DFT results

| formula | space group | case | theory | remark | result |
|---|---|---|---|---|---|
| Ba2OsP2 | I4/mmm | - | r²SCAN | - | net magnetic moment μ 0.06 μB/atom |
| CdZn$_{3}$O$_{4}$ | No. 166 | +1% biaxial strain in the (0001) plane | PBEsol | doubtful: the gap is so narrow that the bands may be inverted | average electron effective mass 0.14 mₑ |
| BaCaRh$_{4}$In$_{2}$ | No. 10 | +1.2% biaxial strain in the (001) plane | PBEsol+DMFT | - | calculated energy band gap 0.00 eV |
| Cu5AgNi2 | I4/mmm | - | WC | - | density of electronic states g(E) within roughly 0.2 eV on either side of the Fermi level 0.593 states/eV per atom |
| VGeO$_{4}$ | No. 59 | - | LDA+U | - | calculated energy band gap 1.44 eV |
| CO$_{2}$ (carbon dioxide) | No. 60 | - | GW (G₀W₀@HSE06) | - | calculated minimum direct band gap 11.00 eV |
| CrPd$_{2}$Ag | No. 123 | at 8 GPa | PBEsol+DMFT | - | largest local d moment surviving at long times in the paramagnet 4.199 μ_B; max. instantaneous d moment 4.307 μ_B |
| TaW$_{7}$ | No. 123 | +2% biaxial strain in the (100) plane | EAM (force field) | - | E$_{strain}$ 19.74 meV atom⁻¹; mean in-plane stress σ$_{∥}$ (positive = tensile) 9.455 GPa |
| Al$_{2}$B$_{3}$N$_{4}$As | No. 44 | - | SevenNet-l3i5 (machine-learned potential) | doubtful: it includes the strain energy of another functional's geometry | enthalpy of formation -0.64 eV per atom |
| Sc2CF2 | P-3m1 | - | rVV10 | - | average electron effective mass 0.63 mₑ |
| Br (bromine) | No. 57 | - | r2SCAN+D3(BJ) | - | calculated energy band gap 1.61 eV |
| Co4Pd3 | R-3m | - | SevenNet-l3i5 (machine-learned potential) | - | mean atomic volume 13.0 A^3/atom |
| ScPdSn | No. 189 | -2% uniaxial strain along [0001] | WC | - | density of electronic states g(E) within roughly 0.2 eV on either side of the Fermi level 0.381 states/eV per atom |
| HfCoSi | No. 62 | +2.4% biaxial strain in the (001) plane | r²SCAN | - | density of electronic states g(E) within roughly 0.4 eV on either side of the Fermi level 0.654 states/eV per atom; mean in-plane stress σ$_{∥}$ (positive = tensile) 6.999 GPa |
| YIn$_{2}$Ga$_{2}$P$_{5}$ | No. 71 | - | r²SCAN | - | mass per unit volume 5.152 g/cc; nearest-neighbor distance averaged over all atoms 2.620 Å; unit-cell parameter a 3.765 Å; b-axis lattice constant 5.523 Å; length of lattice vector c 19.00 Å; average of the 6 shortest interatomic distances from the P site 2.706 Å |
| RuCo$_{3}$ | No. 187 | - | r2SCAN+SOC | - | calculated energy band gap 0.00 eV |